First-principles data

cubic Laves phase ScNi₂, pressurized to 2.5 GPa / DFT (PBEsol) (remark: without LO-TO splitting) / highest zone-center phonon: 351 cm-1
Au₇Ag₂ (No. 162) / EAM (force field) (remark: without LO-TO splitting) / highest zone-center phonon: 150 cm-1
ordered Sc₀.₅Ga₀.₅N (No. 166), same cell size and shape as InGaN₂ / DFT (PBEsol) (remark: without LO-TO splitting) / highest zone-center phonon: 585 cm-1
AgMgPS₂O₂ (No. 5) / DFT (PBEsol) (remark: without LO-TO splitting) / highest zone-center phonon: 1020 cm-1
C₄H₆Cl₁₀Ge₄ (No. 2) / rVV10 (remark: without LO-TO splitting) / highest zone-center phonon: 3017 cm-1
LiH₃N₃C₃Se₃Cl (No. 160) / DFT (PBEsol) (remark: without LO-TO splitting) / highest zone-center phonon: 3293 cm-1
InRuGa (No. 63) / PET-OMat-S (machine-learned potential) (remark: without LO-TO splitting) / highest zone-center phonon: 235 cm-1
Pd₂Ni₁₃ (No. 2) / PET-OMat-S (machine-learned potential) (remark: without LO-TO splitting) / highest zone-center phonon: 271 cm-1
Mo₄AgGeC₂ (No. 187) / HSE06 hybrid DFT (remark: without LO-TO splitting) / highest zone-center phonon: 626 cm-1
Li3NbSeTe3 (R3m) / DFT (PBEsol) (remark: without LO-TO splitting) / highest zone-center phonon: 393 cm-1
ordered Hf₂.₅Ti₁.₅Cr₃ (No. 6) / PET-OMat-S (machine-learned potential) (remark: without LO-TO splitting) / highest zone-center phonon: 259 cm-1
Ag2CuIn (P3m1) / DFT (PBEsol) (remark: without LO-TO splitting) / highest zone-center phonon: 195 cm-1
Cu₃In₂Sb (No. 123) / PET-OMAD-S (machine-learned potential) (remark: doubtful: it relaxed to a cell whose proportions differ from the given one's by over 8%; without LO-TO splitting) / highest zone-center phonon: 135 cm-1
La₃Pt₂CuIn₃ (No. 189) / DFT (PBEsol) (remark: without LO-TO splitting) / highest zone-center phonon: 171 cm-1
Co₄RhNi (No. 187) / HSE06 hybrid DFT (remark: without LO-TO splitting) / highest zone-center phonon: 280 cm-1
Pd₃Se₄ (No. 227) / DFT (PBEsol) (remark: without LO-TO splitting) / highest zone-center phonon: 244 cm-1
Cs₂BeSi (No. 63) / DFT (PBEsol) (remark: without LO-TO splitting) / highest zone-center phonon: 685 cm-1
ScPt₇ (No. 225) / PET-OMAD-S (machine-learned potential) (remark: without LO-TO splitting) / highest zone-center phonon: 224 cm-1
ScAgLi₂ (No. 225) / SevenNet-l3i5 (machine-learned potential) (remark: without LO-TO splitting) / highest zone-center phonon: 350 cm-1
Mg₃TaSe₄ (No. 65) / MACE-MPA-0 (machine-learned potential) (remark: without LO-TO splitting) / highest zone-center phonon: 253 cm-1
ordered Mg₀.₂Hg₀.₄Zn₀.₄S (No. 20) / PET-OMat-S (machine-learned potential) (remark: without LO-TO splitting) / highest zone-center phonon: 347 cm-1
ordered Mg₀.₂₅Zn₀.₇₅Ni (No. 123) / MACE-MPA-0 (machine-learned potential) (remark: without LO-TO splitting) / highest zone-center phonon: 305 cm-1
Zr₃TiN (No. 221) / N12 (remark: without LO-TO splitting) / highest zone-center phonon: 543 cm-1
Pd5Ag2Se (I4mm) / DFT (PBEsol) (remark: without LO-TO splitting) / highest zone-center phonon: 243 cm-1